When Rb2O2 (Immm) is measured, the density is 3.8 g/cm³ (orthorhombic, 298 K). Calculations on rubidium peroxide (Rb$_2$O$_2$) in Immm with r2SCAN meta-GGA yield a mass per unit volume of 3.80 g cm⁻³, an energy relative to competing phases of -94 meV atom⁻¹ and a cohesive energy of the solid of 2.91 eV atom⁻¹. Calculations on Cu$_2$HgSiTe$_3$Se in Cm with r²SCAN+rVV10 yield a mass per unit volume of 6.49 g cm⁻³, an energy relative to competing phases of 23 meV atom⁻¹ and a cohesive energy of the solid of 3.18 eV atom⁻¹.